Calculated properties

Calculations on (SCl3)(ICl4) (Cm) with HSE06 hybrid DFT yield a calculated E_gap of 2.9 eV.
Calculations on LuMnAsSe (Pmmn) with HSE06 hybrid DFT yield a calculated E_gap of 0.7 eV.
With DFT (PBE), we obtain for Ta4Ni5Si3 (Amm2) a volume per atom of 13 A^3/atom.
Calculations on Li4Pt5O12 (P2/m) with r2SCAN meta-GGA yield a volume per atom of 11 A^3/atom.
With r²SCAN+rVV10, we obtain for BaAs2 (Pc) a net magnetization of 0.0 μB/atom.
Calculations on KPt2S3 (R-3m) with r2SCAN meta-GGA yield a −ΔE_rxn for O2 uptake of 4.61 eV per molecule and a first-step gravimetric O2 capacity of 6.1 %.
Calculations on Ba2InS3Br (Amm2) with HSE06 hybrid DFT yield a calculated E_gap of 3.1 eV.
Calculations on NaLaZr2O6 (Imm2) with r2SCAN meta-GGA yield a calculated E_gap of 4.3 eV.
Calculations on PaIr2Ga (P63/mmc) with DFT (PBEsol) yield a direction-averaged CLTE (PBEsol, full QHA, T = 300 K) of 9.2 ppm/°C and a PBEsol share of the thermal expansion from γ > 0 modes offset by γ < 0 modes at 300 K of 0.0 %.
With r²SCAN0, we obtain for cesium hexafluorozirconate (Fm-3m) a calculated minimum direct energy gap of 10.85 eV, a ρ_calc of 3.98 g/cm^3 and a ΔE vs. competing phases of 36 meV/atom.
Calculations on RbAgHgTe2 (Pnma) with HSE06 hybrid DFT yield a calculated minimum direct energy gap of 0.62 eV.
With DFT (PBE), we obtain for VMo2C3 (P63/mmc) a volume per atom of 10 A^3/atom.
Calculations on BeAlCrO4 (C2/m) with DFT (PBE) yield a shear modulus of elasticity of 126.2 GPa and an E of 312 GPa.
With r2SCAN meta-GGA, we obtain for TiVMo2O6 (R3) a maximum local magnetic moment of 1.78 μ_B, a magnetic polarization J of 0.00 T and a magnetic energy difference ΔE = E_other − EFM (lowest-energy other order) of -268 meV per magnetic atom.
With r2SCAN meta-GGA, we obtain for TiTaB4 (Pmma) a net magnetization of 0.0 μB/atom.
With DFT (PBE), we obtain for ScZr2Si3 (Cmcm) a bulk modulus of 128 GPa.
Calculations on AlSi4C4N (R3m) with DD-r²SCANH yield a calculated E_gap of 2.5 eV.
Calculations on Cs3SrCa2Bi3 (Pmmn) with DFT (PBE) yield a volume per atom of 48 A^3/atom.
Calculations on Ni5Be4P (P4/m) with r2SCAN meta-GGA yield a volume per atom of 9 A^3/atom.
With r2SCAN meta-GGA, we obtain for LiNbN2 (P21/m) an enthalpy of formation of -1.1 eV/atom.
With r²SCAN+U, we obtain for MnFeGaO4 (Imma) a volume per atom of 11 A^3/atom.
Calculations on manganese trifluoride (C2/c) (element: Mn) with r²SCAN+U+V (U and V by linear response) yield a highest r2SCAN+U+V on-site magnetic moment of 3.33 μ_B.
With r2SCAN meta-GGA, we obtain for Y4MgO4Se3 (R-3m) a net magnetization of 0.0 μB/atom.
With HSE06 hybrid DFT, we obtain for CsTlO2 (Pbca) a calculated minimum direct energy gap of 2.00 eV.